Calculated properties

Crystal	Symmetry	System	Functional	Remark	Result
OsAl	#221	self-supporting film (orientation (110), thickness 2.97 nm), 14-layer slab	r2SCAN meta-GGA	-	relaxed interlayer spacing (layers 1 and 2 from the top) 2.118 Å; relaxed interlayer spacing (layers 2 and 3 from the top) 2.106 Å; relaxed interlayer spacing (layers 3 and 4 from the top) 2.120 Å
MoP	#187	self-supporting film (orientation (0001), thickness 3.02 nm), 19 atomic layers, Mo-terminated on both sides, ordered H adlayer of 5.5 atoms/nm² on the top surface	r2SCAN meta-GGA	-	relaxed interlayer spacing (layers 1 and 2 from the top) 1.462 Å; relaxed interlayer spacing (layers 2 and 3 from the top) 1.641 Å; relaxed interlayer spacing (layers 3 and 4 from the top) 1.594 Å
Rh	Fm-3m	free-standing 1.14 nm thick (100) film, 6 atomic layers, with 6.9 Cl atoms/nm² adsorbed in an ordered layer on the top face	r2SCAN meta-GGA	magnetic here, unlike the bulk, perhaps spuriously	relaxed interlayer spacing (layers 1 and 2 from the top) 1.859 Å; relaxed interlayer spacing (layers 2 and 3 from the top) 1.901 Å; relaxed interlayer spacing (layers 3 and 4 from the top) 1.918 Å
PtSi	Pnma	free-standing 1.68 nm thick (100) film, 24 atomic layers, both faces Si-terminated and cut 0.96 Å above the next Pt layer	r2SCAN meta-GGA	-	relaxed interlayer spacing (layers 1 and 2 from the top) 0.816 Å; relaxed interlayer spacing (layers 2 and 3 from the top) 0.214 Å; relaxed interlayer spacing (layers 3 and 4 from the top) 0.793 Å
CoSi	#198	self-supporting film (orientation (100), thickness 3.07 nm), 56-atomic-layer slab, Co/Si termination on both sides, each cut 1.32 Å above the adjacent Co/Si layer	r2SCAN meta-GGA	magnetic here, unlike the bulk, perhaps spuriously	relaxed interlayer spacing (layers 1 and 2 from the top) 0.155 Å; relaxed interlayer spacing (layers 2 and 3 from the top) 1.196 Å; relaxed interlayer spacing (layers 3 and 4 from the top, negative as they have swapped) -0.081 Å
Al3Sc	#221	self-supporting film (orientation (111), thickness 3.07 nm), slab of 13 atomic layers, ordered F adlayer (3.5 atoms/nm²) on the top surface	r2SCAN meta-GGA	-	relaxed interlayer spacing (layers 1 and 2 from the top) 2.388 Å; relaxed interlayer spacing (layers 2 and 3 from the top) 2.378 Å; relaxed interlayer spacing (layers 3 and 4 from the top) 2.363 Å
Nb3Al	#223	self-supporting film (orientation (100), thickness 0.46 nm), slab of 3 atomic layers ending in aluminum/niobium planes on both sides	r2SCAN meta-GGA	magnetic here, unlike the bulk, perhaps spuriously	relaxed interlayer spacing (layers 1 and 2 from the top) 1.199 Å; relaxed interlayer spacing (layers 2 and 3 from the top) 1.199 Å
PdSi	#62	self-supporting film (orientation (001), thickness 1.84 nm), atomic layers: 24, termination: Si on Pd (both surfaces), as-cut outer layer spacing: 0.73 Å	r2SCAN meta-GGA	-	relaxed interlayer spacing (layers 1 and 2 from the top) 0.716 Å; relaxed interlayer spacing (layers 2 and 3 from the top) 0.641 Å; relaxed interlayer spacing (layers 3 and 4 from the top) 0.650 Å
HfN	#225	self-supporting film (orientation (100), thickness 0.68 nm), 3-layer slab	r2SCAN meta-GGA	-	relaxed interlayer spacing (layers 1 and 2 from the top) 2.239 Å; relaxed interlayer spacing (layers 2 and 3 from the top) 2.239 Å
NiSi2	#225	self-supporting film (orientation (111), thickness 1.24 nm), 12 atomic layers thick, terminated on each side by Si 0.78 Å above the next Ni plane before relaxation, ordered top-side N adsorption at 8×10¹⁴ atoms/cm²	r2SCAN meta-GGA	the adsorbed layer is unstable against desorbing as molecules	relaxed interlayer spacing (layers 1 and 2 from the top) 1.137 Å; relaxed interlayer spacing (layers 2 and 3 from the top) 0.829 Å; relaxed interlayer spacing (layers 3 and 4 from the top) 1.457 Å